Calculated properties

## amorphous InGaZnO₄ with a surface OH concentration of 6.9 × 10¹⁴ cm⁻², etch step *Ga + *OH + HBr(g) → *Ga-Br + H2O(g) (HBr turning OH into H2O, with its Br going to Ga), surface area of 1.16 nm² per cell
rev-vdW-DF2//r²SCAN+rVV10 results
remark: not checked against measurements; one patch of a glass that a learned potential made; the surface is metastable, as it has a lower form
adsorption energy before reaction (negative if bound): -0.42 eV
reaction energy from the separated reactants to the separated products: -0.90 eV
reaction energy from the separated reactants to the adsorbed products, before desorption: -1.54 eV
desorption energy (E_des) of the gas-phase product: 0.64 eV